r²SCAN predicts that an added Ti atom (bonded to 4 O at 1.77 to 1.89 Å; 2.6 Å into the amorphous SiO2 from the electrode's outer plane) at Ti on Si's site (2.6 Å into the amorphous SiO2 from the electrode's outer plane) in a stack of metal-insulator-metal stack (amorphous SiO₂, Ru(0001) electrodes, O excess of 1.1 atoms/nm²) (remark: one small model of the interface) has a Bader charge of Ti (ground state) of 2.24 e and a gain of electrons on the atom with a core hole (in the bands within about 1 eV of the Fermi level) of 0.66. DD-PBE0 on HSE06 geometries gives Al on Si's site next to Be on Si's site in 4H-SiC (P63mc) (4H polytype, charge -1, spin 1, on the hexagonal site of Si and the hexagonal site of Si, about C1 symmetry, nucleus: Si with 4 C at 1.84 to 1.90 Å, 1.87 Å from the atom with the most spin) (remark: the ground state is unsure) a net spin on the atom (in its Voronoi cell) of 0.007 electrons. r2SCAN molecular dynamics predicts that one impact of a neutral 25 eV H atom on initially bare Si(100), with buckled dimers (p(2×2)), after adding 10.2 Cl per nm² (incident along the normal, aimed at a point 0.1 Å from the highest Si atom, on a line that passes 1.85 Å from Cl 1.0 Å above the top and 0.10 Å from Si at the top, slab at 0 K, at the moment of the greatest force on the projectile) (remark: the pseudopotentials make the closest collision's repulsion too low; one trajectory, not a mean) has a distance from the projectile to the nearest Si atom of 0.70 Å, a depth of the projectile (below the host's highest atom, negative above it) of -0.67 Å and a kinetic energy of the projectile of 0.87 eV. RPBE//rev-vdW-DF2 predicts that the reaction CH3OH* → CH2OH* + H* on Ru(0001) precovered with 1.9 chd per nm² (1.59 nm² cell, chd: 1,3-cyclohexadiene) has a reverse activation barrier from the separately adsorbed products of 0.97 eV.